Task: estimate the r2SCAN+rVV10 result for Li₂Pd₂In (P3̄m1, trigonal).
Answer: energy of formation -0.37 eV per atom

Task: estimate the DFT-r2SCAN result for Pt₂Nb₁₁N₁₀ (R3m, rhombohedral).
Answer: energy of formation -1.19 eV per atom